Computed values

RbV(SO4)2 (R-3) / r2SCAN+U / one-dimensional r.m.s. amplitude of vibration of rubidium atoms at 0 K 0.056 Å / one-dimensional r.m.s. amplitude of vibration of vanadium atoms at 0 K 0.041 Å / one-dimensional r.m.s. amplitude of vibration of sulfur atoms at 0 K 0.042 Å / one-dimensional r.m.s. amplitude of vibration of oxygen atoms at 0 K 0.062 Å
Sr3BiO3Cl3 (Pnma) / r2SCAN meta-GGA / one-dimensional r.m.s. amplitude of vibration of strontium atoms at 0 K 0.044 Å / one-dimensional r.m.s. amplitude of vibration of bismuth atoms at 0 K 0.034 Å / one-dimensional r.m.s. amplitude of vibration of oxygen atoms at 0 K 0.060 Å / one-dimensional r.m.s. amplitude of vibration of chlorine atoms at 0 K 0.064 Å
Er3Au3Sb4 (I-43d, No. 220) / r2SCAN meta-GGA / one-dimensional r.m.s. amplitude of vibration of erbium atoms at 0 K 0.037 Å / one-dimensional r.m.s. amplitude of vibration of gold atoms at 0 K 0.035 Å / one-dimensional r.m.s. amplitude of vibration of antimony atoms at 0 K 0.036 Å
LiHC2O2 (P-1) / r2SCAN meta-GGA / one-dimensional r.m.s. amplitude of vibration of lithium atoms at 0 K 0.085 Å / one-dimensional r.m.s. amplitude of vibration of hydrogen atoms at 0 K 0.146 Å / one-dimensional r.m.s. amplitude of vibration of carbon atoms at 0 K 0.061 Å / one-dimensional r.m.s. amplitude of vibration of oxygen atoms at 0 K 0.067 Å